First-principles data

We ran r²SCAN on BaN2 in C2/c, #15 and found that its elastic stiffness C11 is 88.2 GPa, its elastic stiffness C12 is 35.2 GPa, its elastic stiffness C13 is 40.9 GPa, its elastic stiffness C22 is 94.3 GPa, its elastic stiffness C23 is 44.9 GPa and its elastic stiffness C33 is 81.6 GPa.

When SrSn5Te6 in C2/m, #12 is calculated with r²SCAN+rVV10, the elastic stiffness C44 is 44.4 GPa, the elastic stiffness C55 is 44.8 GPa, the elastic stiffness C66 is 28.7 GPa, the elastic stiffness C15 is -21.8 GPa, the elastic stiffness C25 is 21.9 GPa and the elastic stiffness C35 is -0.2 GPa.

We ran r²SCAN on ordered CuBSe0.5S1.5 in C2, #5 and found that its elastic stiffness C46 is -5.5 GPa.

When Ni3CrSe2S2 in Cmm2 is calculated with r²SCAN, the elastic stiffness C11 is 70.9 GPa, the elastic stiffness C12 is 45.5 GPa, the elastic stiffness C13 is 22.5 GPa, the elastic stiffness C22 is 87.3 GPa, the elastic stiffness C23 is 28.5 GPa and the elastic stiffness C33 is 99.1 GPa.

When Y4Mg5In in C2/m is calculated with r²SCAN, the elastic stiffness C44 is 15.8 GPa, the elastic stiffness C55 is 40.5 GPa, the elastic stiffness C66 is 43.8 GPa, the elastic stiffness C15 is 17.8 GPa, the elastic stiffness C25 is -11.8 GPa and the elastic stiffness C35 is -2.7 GPa.

When Cr2CN in Pmm2, #25 is calculated with r²SCAN, the elastic stiffness C44 is 257 GPa, the elastic stiffness C55 is 254 GPa and the elastic stiffness C66 is 254 GPa.

When ZrMn5Al7 in Cm, #8 is calculated with r²SCAN, the elastic stiffness C44 is 71.3 GPa, the elastic stiffness C55 is 82.3 GPa, the elastic stiffness C66 is 63.6 GPa, the elastic stiffness C15 is 26.4 GPa, the elastic stiffness C25 is -9.0 GPa and the elastic stiffness C35 is 5.3 GPa.

We ran r²SCAN on SrNiPdGa5 in Imm2, #44 and found that its elastic stiffness C44 is 40.9 GPa, its elastic stiffness C55 is 35.9 GPa and its elastic stiffness C66 is 54.8 GPa.